Calculated properties

r2SCAN meta-GGA predicts that Ga4SiO8 in C2/m (+4.5% biaxial strain in the (001) plane, other dimensions held) has a computed band gap of 2.6 eV.
DFT (PBEsol) gives PtRh₅ in P4/mmm a lowest optical phonon at the zone centre (negative if imaginary) of 88.21 cm⁻¹.
DFT (PBEsol) gives TiCu₄Te₄ in I-42m ([110] axis strained by +1.5%, remaining dimensions unchanged) (remark: doubtful) a mean electronic relative permittivity of 13.53 and a long-wavelength refractive index (mean over directions) of 3.679.
r2SCAN meta-GGA gives GaV₂ in I4/mmm a phonon-limited resistivity at 300 K of 29 μΩ cm.
r2SCAN meta-GGA predicts that AlB₂N₂P in I-4m2 (+3% uniaxial deformation along [001]) has an energy relative to the unstrained cell of 8.981 meV/atom and a uniaxial stress, positive in tension of 10.66 GPa.
PBEsol on HSE06 bands + SOC predicts that YSH in P6₃/mmc has an electron mobility at 300 K (mean over directions) of 202.9 cm²/(V s), an electron mobility at 300 K (in the basal plane) of 237.4 cm²/(V s), an electron mobility at 300 K (along c) of 134.1 cm²/(V s), a hole mobility at 300 K (mean over directions) of 233.4 cm²/(V s), a hole mobility at 300 K (in the basal plane) of 319.6 cm²/(V s) and a hole mobility at 300 K (along c) of 61.09 cm²/(V s).
DFT-LDA gives WNb₃ in Fm-3m a density of states within about 0.2 eV of the Fermi level of 1.018 states/eV per atom and a mean Fermi velocity of 6.174 10⁵ m/s.
LDA (VWN) gives CoLuPO in P4/nmm a density of states within about 0.2 eV of the Fermi level of 0.440 states/eV per atom, a spin polarisation near the Fermi level of -0.53 % and a largest spin moment on one atom of 0.294 μB.
DFT (PBEsol) gives B₂CTe in I-42d a bulk modulus of 174 GPa.
PET-OMat-S (machine-learned potential) predicts that RuY₂Ca in P4/mmm has a shear modulus (Hill average) of 21.64 GPa, a Young's modulus (Hill average) of 55.39 GPa, an elastic constant C11 of 112.8 GPa, an elastic constant C12 of 15.11 GPa, an elastic constant C13 of 24.10 GPa and an elastic constant C33 of 48.79 GPa.
DFT-LDA gives BaSrPdGa in R3m a density of states within about 0.2 eV of the Fermi level of 0.981 states/eV per atom and a mean Fermi velocity of 3.237 10⁵ m/s.
r²SCANh gives MgRb₂O₂ in Ibam a volume of 19 Å³/atom.